GaMe3 adsorbed on bare TiC(100), coverage 0.82 per nm², intact / vdW-DF2 (remark: at best metastable, as a reacted form is lower in r2SCAN+rVV10) / shortest bond from adsorbate Ga to surface C: 2.33 angstrom